DFT results

PBEsol on HSE06 geometries run on monoclinic hafnium dioxide [#14], nearest-neighbor Nb_Hf–In_Hf pair, charge +1, spin 1/2, about C1 symmetry, nucleus: Hf with 7 O at 2.04 to 2.20 Å, 2.14 Å from the atom with the most spin (remark: the isotropic part lacks core polarization) finished: isotropic ¹⁷⁷Hf hyperfine coupling a = -13.0 MHz, axial ¹⁷⁷Hf hyperfine coupling b (A∥ = a + 2b) = -0.39 MHz